Simulation summary

[r2SCAN+rVV10] dibarium nitride (No. 166), face: (1 0 4): E_surf of the energetically most favourable (104) termination = 0.33 J/m^2, WF of the (104) termination with the lowest surface energy = 2.16 eV